First-principles data

willemite-II Si3N4, -1.5% equibiaxial strain in (111) / PBE / static εr 9.4 [measured: unstrained Si3N4 (amorphous): static permittivity 7.5]
rock-salt TlBr in Fm-3m, +1.2% uniaxial strain along [001] / PBEsol / static εr 19.2 [measured: unstrained TlBr (CsCl type, Pm-3m): static permittivity 30 (at 0.5-1 MHz)]